At the HSE12s level, a rhombohedral Ni2CuSn4(10-11) slab in R-3m (10.7 Å thin film) shows a computed Eg of 0.0 eV. At the mBJ level, triclinic ordered AgIn0.5Ga0.5Se0.5Te1.5 in P1 shows a computed Eg of 1.1 eV. At the r²SCAN level, a trigonal CaAg2S2(11-20) slab in P-3m1 (6.2 Å thin film) shows a computed Eg of 1.5 eV. At the HISS level, orthorhombic Y3GeTe2 in Immm shows a computed Eg of 0.0 eV. According to HSE06, a trigonal Mg2In7(0001) slab in P-31m (21.9 Å thin film) has a computed Eg of 0.0 eV. At the r2SCAN+SOC level, hexagonal TiNb2C in P63/mmc shows a computed Eg of 0.0 eV. According to HSE06, orthorhombic Li3PTe4 in Pmn21 has a computed Eg of 1.7 eV. At the r²SCAN level, a half-Heusler ZrRuSb(110) slab (19.9 Å thin film) shows a computed Eg of 0.0 eV.